DFT results

We ran DFT-r2SCAN on a La substitutional on Hf adjacent to the Cu interstitial in monoclinic HfO2 (charge +2, atom: Hf with 7 O at 2.04 to 2.21 Å and 1 Cu at 2.58 Å, 2.6 Å from the defect) and found that its Bader charge of Hf (ground state) is 2.61 e and its change in the Bader charge of Hf (from the perfect crystal) is -0.05 e.